Formula  Symmetry  Theory  Calculated band gap narrowing due to occupied surface states [eV]
SrSi4O9  C2/m  a search for surface states (r2SCAN)  0.39
barium iridium sulfide (BaIr$_{2}$S$_{4}$)  P2$_{1}$/m, #11  a search for surface states (r2SCAN)  0.00